Computed values

Calculations on Al3Ga3P4As2 (Cm) (2 + 2 superlattice) with MACE-MPA-0 (machine-learned potential) yield a formation energy of -0.49 eV per atom.

Calculations on HfSn3Se4S4 (R3m) (1 + 1 superlattice) with LAK (remark: doubtful: it includes the strain energy of another functional's geometry) yield a formation energy of -0.68 eV per atom.

Calculations on VCrMo2N4 (P-3m1) (1 + 1 superlattice) with PBE (remark: doubtful) yield a formation energy of -0.61 eV per atom.

Calculations on Cu3TeSe (P4mm) (1 + 1 superlattice) with PET-OMat-S (machine-learned potential) yield a formation energy of -0.09 eV per atom.

With PBEsol, we obtain for TiMoSeS (P3m1) a formation energy of -0.84 eV per atom.

Calculations on Mg4SSe2Te (I-42m) with MACE-MPA-0 (machine-learned potential) yield a formation energy of -1.20 eV per atom.

With r²SCAN, we obtain for PtAu (P-6m2) a formation energy of 0.05 eV per atom.

With PBEsol, we obtain for Li4In2SbAs (Pmma) (2 + 2 superlattice) a formation energy of -0.36 eV per atom.